cesium tetrathioarsenate (Cs₃AsS₄) [I4̄3m] / r2SCAN+D3(BJ)-ATM (remark: doubtful) / me*: 1.01 m0